DFT results

Compound  System  Method  Remark  per-cell reduction in infrared intensity I_IR, from peak height as a single-line equivalent [km/mol]
OH-terminated amorphous InGaZnO₄ (6.9 OH nm⁻²)  loss peak (mostly the O-H stretch of OH bonded to Ga) in the infrared difference spectrum (after less before, reacting groups only, field normal to the surface, 20 cm-1 line width) of the step O-H* + O-SiMe2(NMe2)* → (O)2SiMe2* + HNMe2 (earlier: SiMe2(NMe2)2 binds at O-H and loses NMe2 as HNMe2), cell area 1.2 nm²  r2SCAN+rVV10  not checked against measurements; one small patch, and a learned potential made the glass; the product may have lower forms  1.4